Computed values

r2SCAN+U predicts that Cu2O8Pd3 (Pmn2_1) has a maximum local moment m_max of 0.68 μB, a net magnetization of 0.00 T and a min(E_non-FM) − E_FM of -5 meV per magnetic atom.

DFT (r2SCAN) predicts that MnRh (Pm-3m) (remark: the magnetic order is undecided) has a maximum local moment m_max of 3.90 μB, a net magnetization of 0.00 T, an abs((N_↑ − N_↓)/(N_↑ + N_↓)) at E_F of 0.00 % and a min(E_non-FM) − E_FM of -1 meV per magnetic atom. When MnRh (tetragonal CuAu (L1_0) type, P4/mmm) is measured, the ordered moment is 2.3 μB (for Mn, 77 K, neutron diffraction).

r2SCAN+U gives CaMn4O5 (C2/m) a maximum local moment m_max of 4.24 μB, a net magnetization of 0.00 T and a min(E_non-FM) − E_FM of -48.6 meV per magnetic atom.

DFT (r2SCAN) gives GdRu2Sb (Fm-3m) (remark: the magnetic order is undecided) a maximum local moment m_max of 7.00 μB, a net magnetization of 0.00 T and a min(E_non-FM) − E_FM of -2 meV per magnetic atom.

r2SCAN+U gives inverse spinel Mn2NiO4 (P4_122) a maximum local moment m_max of 3.94 μB, a net magnetization of 0.94 T and a min(E_non-FM) − E_FM of -40 meV per magnetic atom. In the lab, Mn2NiO4 (phase not stated) shows a saturation moment per atom of 0.25 μB (4.2 K, cation distribution parameter y = 0.93).

r2SCAN+U gives pyroxmangite (MnSiO3) (P-1) (remark: the magnetic order is undecided) a maximum local moment m_max of 4.26 μB, a net magnetization of 0.00 T and a min(E_non-FM) − E_FM of -7 meV per magnetic atom.

r2SCAN+U predicts that CrO6TeZn (P4_2nm) has a maximum local moment m_max of 1.78 μB, a net magnetization of 0.25 T and a min(E_non-FM) − E_FM of 6 meV per magnetic atom.

DFT (r2SCAN) predicts that CsFe4Te4 (Imm2) has a maximum local moment m_max of 3.16 μB, a net magnetization of 0.00 T and a min(E_non-FM) − E_FM of -137 meV per magnetic atom.

r2SCAN+U gives CuMnO6Pt2 (Cmmm) a maximum local moment m_max of 4.25 μB, a net magnetization of 0.00 T and a min(E_non-FM) − E_FM of -32 meV per magnetic atom.

DFT (r2SCAN) gives AsFeLi (I-4m2) a maximum local moment m_max of 3.13 μB, a net magnetization of 0.00 T, an abs((N_↑ − N_↓)/(N_↑ + N_↓)) at E_F of 0.00 % and a min(E_non-FM) − E_FM of -189 meV per magnetic atom.

r2SCAN+D4 gives Ga2PtTe7V2 (R3m) a maximum local moment m_max of 2.43 μB, a net magnetization of 0.00 T and a min(E_non-FM) − E_FM of -101 meV per magnetic atom.

DFT (r2SCAN) gives NSc3V5 (P4/mmm) (remark: the magnetic order is undecided) a maximum local moment m_max of 1.97 μB, a net magnetization of 0.00 T and an abs((N_↑ − N_↓)/(N_↑ + N_↓)) at E_F of 0.00 %.

r2SCAN+U predicts that Cu3Pt2O5 (P42/m) has a maximum local moment m_max of 0.64 μB, a net magnetization of 0.00 T and a min(E_non-FM) − E_FM of -22.1 meV per magnetic atom.

DFT (r2SCAN) gives GeMn2 (P-62m) a maximum local moment m_max of 3.41 μB, a net magnetization of 1.73 T, an abs((N_↑ − N_↓)/(N_↑ + N_↓)) at E_F of 61 % and a min(E_non-FM) − E_FM of 58 meV per magnetic atom.

r2SCAN+U predicts that CuLa2O6Sc (P2_1/c) has a maximum local moment m_max of 1.01 μB, a net magnetization of 0.00 T and a min(E_non-FM) − E_FM of -15 meV per magnetic atom.

r2SCAN+U predicts that BaFe2Nb2O12Pb3 (P4_2nm) has a maximum local moment m_max of 3.85 μB, a net magnetization of 0.00 T and a min(E_non-FM) − E_FM of -12.7 meV per magnetic atom.

r2SCAN+U gives O4WZr (C2/m) a maximum local moment m_max of 0.96 μB, a net magnetization of 0.00 T and a min(E_non-FM) − E_FM of -5.6 meV per magnetic atom.

r2SCAN+U gives Ni2O3 (R-3m) a maximum local moment m_max of 1.64 μB, a net magnetization of 0.00 T and a min(E_non-FM) − E_FM of -63.8 meV per magnetic atom.

hybrid DFT (HSE06) gives CrO4W (P-42_1m) a maximum local moment m_max of 2.45 μB, a net magnetization of 0.00 T and a min(E_non-FM) − E_FM of -21 meV per magnetic atom.

DFT (r2SCAN) predicts that AsGeMg6N2 (Fm-3m) (remark: the magnetic order is undecided) has a maximum local moment m_max of 0.23 μB, a net magnetization of 0.06 T, an abs((N_↑ − N_↓)/(N_↑ + N_↓)) at E_F of 67 % and a min(E_non-FM) − E_FM of 2 meV per magnetic atom.

r2SCAN+U gives CuO8P2Sr2 (C2/m) a maximum local moment m_max of 0.72 μB, a net magnetization of 0.00 T and a min(E_non-FM) − E_FM of -11 meV per magnetic atom.

r2SCAN+U predicts that CuF4Pt (P-1) has a maximum local moment m_max of 0.62 μB, a net magnetization of 0.11 T, an abs((N_↑ − N_↓)/(N_↑ + N_↓)) at E_F of 82 % and a min(E_non-FM) − E_FM of 4 meV per magnetic atom.

r2SCAN+D4 gives NbP4Si2 (R3m) (remark: the magnetic order is undecided) a maximum local moment m_max of 0.32 μB, a net magnetization of 0.05 T, an abs((N_↑ − N_↓)/(N_↑ + N_↓)) at E_F of 23 % and a min(E_non-FM) − E_FM of 2 meV per magnetic atom.

DFT (r2SCAN) gives Pd3Se4U (Pm-3n) a maximum local moment m_max of 2.52 μB, a net magnetization of 0.17 T, an abs((N_↑ − N_↓)/(N_↑ + N_↓)) at E_F of 23 % and a min(E_non-FM) − E_FM of 13 meV per magnetic atom.

DFT (r2SCAN) gives Mn3NiSb4 (P6_3/mmc) a maximum local moment m_max of 3.70 μB, a net magnetization of 0.78 T, an abs((N_↑ − N_↓)/(N_↑ + N_↓)) at E_F of 16 % and a min(E_non-FM) − E_FM of 9.8 meV per magnetic atom.

DFT (r2SCAN) predicts that Co4HfMg (F-43m) has a maximum local moment m_max of 1.64 μB, a net magnetization of 0.79 T, an abs((N_↑ − N_↓)/(N_↑ + N_↓)) at E_F of 61 % and a min(E_non-FM) − E_FM of 62 meV per magnetic atom.

DFT (r2SCAN) gives FePd (P4/mmm) a maximum local moment m_max of 3.42 μB, a net magnetization of 1.42 T, an abs((N_↑ − N_↓)/(N_↑ + N_↓)) at E_F of 63 % and a min(E_non-FM) − E_FM of 6 meV per magnetic atom. Experimentally, FePd (L1_0, P4/mmm) has a saturation magnetisation of 1.382 T (298 K). Experimentally, FePd (disordered fcc, Fm-3m) has an ordered moment of 2.85 μB (for Fe, atomically disordered, neutron diffraction).

hybrid DFT (HSE06) predicts that defect chalcopyrite CoGa2S4 has a maximum local moment m_max of 2.54 μB, a net magnetization of 0.00 T and a min(E_non-FM) − E_FM of -4 meV per magnetic atom.

r2SCAN+U predicts that Ni2VO4F (C2/c) has a maximum local moment m_max of 1.71 μB, a net magnetization of 0.00 T and a min(E_non-FM) − E_FM of -8 meV per magnetic atom.

DFT (r2SCAN) gives BiV6 (P4/nmm) a maximum local moment m_max of 1.67 μB, a net magnetization of 0.00 T and an abs((N_↑ − N_↓)/(N_↑ + N_↓)) at E_F of 0.00 %.

r2SCAN+U gives Fe2TiO5 (Cmc21) a maximum local moment m_max of 3.89 μB, a net magnetization of 0.00 T and a min(E_non-FM) − E_FM of -159 meV per magnetic atom.

r2SCAN+U predicts that Mg2FeGaAl2O8 (Imm2) has a maximum local moment m_max of 3.81 μB, a net magnetization of 0.00 T and a min(E_non-FM) − E_FM of -15 meV per magnetic atom.